Calculated properties

Q: What does DFT (PBE) give for GeSi2O6 (C2) (+1% uniaxial strain along [100])?
A: The elastic strain energy is 0.271 meV per atom and the σ (uniaxial, tension positive) is 0.641 GPa.

Task: estimate the rev-vdW-DF2 result for TaNb2N3 (P-6m2).
Answer: E_form -1.44 eV atom⁻¹